DFT results

| Compound | Space group | Functional | Unit cell dimension a [Å] | Unit-cell parameter b [Å] | Lattice parameter c [Å] | Mass density [g/cm3] | Average distance from each atom to its closest neighbor [Å] |
|---|---|---|---|---|---|---|---|
| MnGaB | Cmmm | r2SCAN | 2.813 | 16.40 | 2.805 | 6.953 | 2.060 |
| Au4Sn2BiSb | Fmmm | PBEsol | 8.040 | 8.068 | 11.44 | 12.14 | 2.827 |